Simulation summary

* surface obtained by adding 4.8 N atoms per nm² to bare Mo(110), recoil ejection of Mo from the surface, Mo launched straight out along the surface normal, 10×Mo-Mo + 2×Mo-N bonds, 0.94 Å under the highest atom, A = 0.84 nm², T = 0 K: r²SCAN mean length of its Mo–Mo bonds with the surface prior to the kick 2.96 angstrom, mean length of its Mo-N bonds to the surface before the kick 2.04 angstrom, initial Bader charge of the Mo recoil atom 0.61 e, mean partial charge from Bader analysis on the molybdenum attached to it before momentum transfer 0.23 e, mean partial charge from Bader analysis on the nitrogen attached to it before momentum transfer -1.16 e